Y2Ni4RhSi3 (P-4m2) / r²SCAN / formation energy: -0.74 eV/atom
La4As2PSe (P2/m) / r2SCAN+rVV10 / absorption of a small sphere in water (400 to 700 nm): 9.7 μm²/μm³ / absorption of a small sphere in water (700 to 1350 nm): 7.4 μm²/μm³
SrLaAg10 (Pmmm) / r²SCAN / interband ε2 (0.5 eV): 91 / interband ε2 (0.75 eV): 48 / interband ε2 (1 eV): 27 / interband ε2 (1.25 eV): 18 / interband ε2 (1.5 eV): 12 / interband ε2 (2 eV): 8.9
LaRhAsF (P4/nmm) / r²SCAN / volume: 17.8 Å³/atom
Na2CeTbSe4 (P2/m) / r2SCAN+rVV10 / nearest neighbours (Tb–Se): 2.88 Å / nearest neighbours (Ce–Se): 2.96 Å / nearest neighbours (Na–Se): 2.99 Å
ordered Ni3Ge0.2Si0.8 (P4/mmm) / r²SCAN / states at the Fermi level: 0.48 per eV per atom
Ni4Zn3 (R-3) / r²SCAN / field gradient Vzz (Zn): -0.66 ×10²¹ V/m² / field gradient's asymmetry (Zn): 0.07 / quadrupole coupling size (Zn): 1.94 MHz / highest NQR line (Zn): 0.580 MHz
ScHfPd4Ga2 (P-6m2) / r²SCAN / mean Bader charge (Sc): 1.68 e / mean Bader charge (Hf): 1.84 e / mean Bader charge (Pd): -1.03 e / mean Bader charge (Ga): 0.31 e
MgZn2O3 (P-3m1) / r2SCAN shifted to the HSE06 gap / refractive index at long wavelengths: 1.92 / electronic permittivity: 3.70 / refractive index at 589 nm: 1.96 / birefringence at long wavelengths: 0.002 / birefringence at 589 nm: 0.002 / Abbe number: 39
La2Ir3GaSi4 (P-4m2) / r²SCAN / bulk modulus: 151 GPa
CsNaHfSe3 (Cmcm) / r2SCAN+rVV10 / hole mass (along c): 0.54 m_e / hole mass (along b): 1.3 m_e / hole mass (along a): 11 m_e
K3Pr(PO4)2 (P21/m) / r²SCAN / mean Bader basin volume (K): 18.2 Å³ / mean Bader basin volume (Pr): 16.8 Å³ / mean Bader basin volume (P): 2.8 Å³ / mean Bader basin volume (O): 15.7 Å³
CeY2UO8 (Pmmm) / r²SCAN / calculated least direct gap with spin-orbit coupling: 1.61 eV
Ca8AgGa2 (C2/m) / r²SCAN / interband ε2 (0.5 eV): 53 / interband ε2 (0.75 eV): 47 / interband ε2 (1 eV): 33 / interband ε2 (1.25 eV): 23 / interband ε2 (1.5 eV): 20 / interband ε2 (2 eV): 11
CsCo2As2 (I4/mmm) / r²SCAN / interband ε2 (3 eV): 5.2 / interband ε2 (5 eV): 5.6
Cs2GeSe4 (C2/m) / r2SCAN+rVV10 / electrons per atom (filled shells, Cs 5p): 6.0 / band centre from the valence band top (filled shells, Cs 5p): -7.92 eV / electrons per atom (filled shells, Ge 4s): 1.3 / band centre from the valence band top (filled shells, Ge 4s): -9.35 eV / electrons per atom (filled shells, Ge 4p): 2.3 / electrons per atom (filled shells, Se 4p): 4.6